Simulation summary

According to r2SCAN+rVV10, an N atom (in C6H18N3Ti; bonded to 2 C and Ti; accepting an H bond from O; one of 3 alike) of the adsorbed product of the step O-H* + Ti(NMe2)4 → O-Ti(NMe2)3* + HNMe2 on OH/H-terminated Ge(100)-(2×1) (one of each per dimer, all OH on the same side of the dimer row) (θ = 0.78 nm⁻²) (remark: the product may have lower forms) has a shortest bond length N-C of 1.45 Å, a longest bond length N-C of 1.46 Å, a bond length N-Ti of 1.96 Å, a hydrogen-bond length from H to its acceptor (accepted from O) of 1.85 Å and a height above the adsorbate-free surface's top heavy atom of 2.1 Å.